CoVSi (F-43m, no. 216), (001) plane strained biaxially by +1.6% by AM05 -> calculated band gap 0.44 eV
ZrS₂ (R-3m, no. 166) by r²SCAN+D3(BJ) -> average volume per atom 22.9 Å3/atom
Li2Hg2PSb (R3m), -0.5% uniaxial strain along [1-100] by HSE -> density of electronic states g(E) within roughly 0.2 eV on either side of the Fermi level 0.033 states/eV per atom, energy difference ΔE with respect to the unstrained lattice 0.107 meV per atom, tension-positive uniaxial stress -0.313 GPa
BiNi₆V (P4/mmm, no. 123), (001) plane strained biaxially by -2% by SevenNet-0 (machine-learned potential) -> lowest optical phonon frequency at Γ (imaginary shown as negative) 44.64 cm^-1